{"formula": "NiB4", "sg": "R-3m", "xc": "DFT (PBEsol)", "density of electronic states g(E) within roughly 0.2 eV on either side of the Fermi level [states/eV per atom]": 0.176, "Voigt–Reuss–Hill shear modulus [GPa]": 165.7, "isotropic Young's modulus in the Voigt–Reuss–Hill (VRH) scheme [GPa]": 410.6, "c11 [GPa]": 404.4, "c12 [GPa]": 134.3, "c13 [GPa]": 189.2}
{"formula": "AlInSb2", "sg": "P3m1", "case": "biaxial ε_∥ = -0.75%, (0001) plane", "xc": "HSE06 hybrid DFT", "calculated energy gap [eV]": 1.1}
{"formula": "Sn2TeSe6", "sg": "P-31m", "xc": "PET-OMat-S+D3(BJ) (machine-learned potential)", "bulk modulus B_0 [GPa]": 33}
{"formula": "B1 HfN", "case": "under +1.8% shear between [001] and [110]", "xc": "HSE06 hybrid DFT", "remark": "without LO-TO splitting", "maximum zone-center phonon frequency (no LO-TO splitting) [1/cm]": 510}
{"formula": "Rb3Ag3Sb2", "sg": "R-3m", "xc": "DD-RSH-CAM", "calculated energy gap [eV]": 2.1}
{"formula": "Au2MgSe4", "sg": "I41/a", "xc": "DFT (PBEsol)", "V/N [Å³/atom]": 22}
{"formula": "Mg2C3", "sg": "Pnnm", "case": "-3.6% biaxial strain in the (001) plane", "xc": "PET-OMat-S (machine-learned potential)", "V/N [Å³/atom]": 12}
{"formula": "AlTaHf", "sg": "Ima2", "case": "cell parameters taken from HfTaGa", "xc": "r2SCAN meta-GGA", "total EPC strength λ": 0.387, "average distance an electron travels between collisions at 300 K [nm]": 5.855}